Computed values

- Cs2CaZn2S4 in C2/m, +2% uniaxial strain along [010], other dimensions held: DSH+SOC calculated E_g^dir 4.460 eV
- Au-In-Bi compound Au₂InBi₂ in No. 194: r²SCAN cell length a 4.745 Å, unit cell dimension c 13.49 Å, mass per unit volume 11.70 g/cm³, mean nearest-neighbour distance 2.870 Å